Calculated properties

1. step H2O* + F* → HF* + OH* on Ir(211) with a preadsorbed F coverage of 12.8 nm⁻², 1.09 nm² cell: r²SCAN+rVV10//rev-vdW-DF2 (remark: the same calculation in rev-vdW-DF2 missed its lab check on clean surfaces' barriers; the layer rearranges into a higher form than its reference, and a lower one may exist) activation energy relative to the separately adsorbed reactants 0.20 eV